DFT results

HBr on fluorinated α-Al<sub>2</sub>O<sub>3</sub>(0001) with 15.3 bridging F/nm², molecular adsorption, coverage 0.73 nm⁻² by ωB97M-V//r2SCAN+rVV10 (remark: not checked against measurements) → adsorption energy, negative when adsorption is favourable -0.16 eV
Al(acac)(CH3)2 adsorbed on Ru(0001), acac: acetylacetonate by r2SCAN+rVV10//rev-vdW-DF2 (remark: the same calculation in rev-vdW-DF2 missed its lab check; a pose with a barely broken bond is lower; some starts fell apart, so it may be short-lived) → surface binding energy of the adsorbate, E<sub>b</sub> (negative if bound) -2.79 eV, energy of formation from Al(s), CH<sub>4</sub>(g), H<sub>2</sub>O(g) and H<sub>2</sub>(g) 2.58 eV
SiMe2(NMe2)2 adsorbed on bare monoclinic HfO2(-111), molecular adsorption, coverage 0.76 nm⁻² by r2SCAN+rVV10 (remark: not checked against measurements; at best metastable, as a reacted form is lower in r2SCAN+rVV10) → adsorption energy, negative when adsorption is favourable -1.84 eV
atomic H adsorbed on Si(100)-(2×1), with one OH and one H on each dimer, and every OH on the same side of the row, coverage 0.85 per nm² by RPBE-D3//r2SCAN+rVV10 (remark: not checked against measurements; a bond of the surface opens) → adsorption energy, negative when adsorption is favourable -1.25 eV, energy of adsorption from half an isolated H<sub>2</sub> molecule 1.04 eV
Ni(acac)2 precursor on bare Cu(111), molecular adsorption, coverage 0.67 nm⁻² by vdW-DF2 (remark: the same calculation in r2SCAN+rVV10 missed its lab check) → adsorption energy, negative when adsorption is favourable -1.08 eV
HfCl<sub>4</sub> on fluorinated TiO<sub>2</sub>(101) (anatase) carrying 5.2 terminal F and 5.2 bridging F per square nanometre, molecular adsorption, coverage 0.86 nm⁻² by r2SCAN+rVV10 (remark: not checked against measurements) → adsorption energy, negative when adsorption is favourable -0.55 eV
SiMe(NMe2)3 adsorbed on α-cristobalite SiO2(101) with 4.9 single silanols per nm², coverage 0.61 per nm², intact by HSE06-D3//r2SCAN+rVV10 (remark: the same calculation in r2SCAN+rVV10 missed its lab check) → adsorption energy, negative when adsorption is favourable -1.04 eV
cod adsorbed on Rh(111), cod: 1,5-cyclooctadiene by r2SCAN+rVV10//rev-vdW-DF2 (remark: the same calculation in rev-vdW-DF2 missed its lab check; the slab's lower magnetic state isn't used) → surface binding energy of the adsorbate, E<sub>b</sub> (negative if bound) -2.57 eV, ΔE<sub>form</sub> (ref. CH<sub>4</sub>(g) and H<sub>2</sub>(g)) 6.64 eV
EtOH adsorbed on bare bixbyite Y2O3(111), molecular adsorption, coverage 0.52 nm⁻² by rev-vdW-DF2//r2SCAN+rVV10 (remark: at best metastable, as a reacted form is lower in r2SCAN+rVV10) → adsorption energy, negative when adsorption is favourable -1.20 eV
HCl/fluorinated β-Ga<sub>2</sub>O<sub>3</sub>(010) (F_t 2.9 nm⁻², F_br 8.7 nm⁻²), molecular adsorption, coverage 0.73 nm⁻² by r2SCAN+rVV10 (remark: not checked against measurements; partly dissociated, with a bond stretched by over 18%; the surface is metastable, as it has a lower form) → adsorption energy, negative when adsorption is favourable -1.05 eV
iPrOH adsorbed on amorphous Si3N4 with 4.3 NH2 and 4.3 NH per nm², molecular adsorption, coverage 0.86 nm⁻² by rev-vdW-DF2//r2SCAN+rVV10 (remark: not checked against measurements; one small patch, and a learned potential made the glass; the surface is metastable, as it has a lower form) → adsorption energy, negative when adsorption is favourable -0.81 eV
MoCl4 adsorbed on Mo(110) precovered with 6.2 O per nm², 1.12 nm² cell by optB88-vdW//rev-vdW-DF2 (remark: the same calculation in rev-vdW-DF2 missed its lab check on clean surfaces; the layer rearranges into a higher form than its reference, and a lower one may exist; it may split as it lands) → surface binding energy of the adsorbate, E<sub>b</sub> (negative if bound) -4.54 eV
SiH<sub>4</sub> adsorbed on Ge(100)-(2×1) with one SH and one H per dimer, all SH on the same side of the row, molecular adsorption, coverage 0.78 nm⁻² by r2SCAN+rVV10 (remark: not checked against measurements) → adsorption energy, negative when adsorption is favourable -0.20 eV
Ni(CO)4 adsorbed on Ni/Si-terminated NiSi(111) precovered with 2.6 Si per nm², 1.16 nm² cell by RPBE//rev-vdW-DF2 (remark: the same calculation in rev-vdW-DF2 missed its lab check on clean surfaces) → surface binding energy of the adsorbate, E<sub>b</sub> (negative if bound) 0.20 eV
adsorbed N<sub>2</sub> on Hf/N-terminated HfN(100) by r2SCAN+rVV10//rev-vdW-DF2 (remark: the same calculation in rev-vdW-DF2 missed its lab check; the program warned about an electronic state) → surface binding energy of the adsorbate, E<sub>b</sub> (negative if bound) -0.78 eV, ΔE<sub>form</sub> (ref. NH<sub>3</sub>(g) and H<sub>2</sub>(g)) 1.21 eV
SO<sub>2</sub>-adsorbed hydroxylated m-ZrO<sub>2</sub> (-111) surface, 4.5 bridging OH groups/nm², molecular adsorption, coverage 0.75 nm⁻² by rev-vdW-DF2//r2SCAN+rVV10 (remark: not checked against measurements; a bond of the surface opens) → adsorption energy, negative when adsorption is favourable -1.44 eV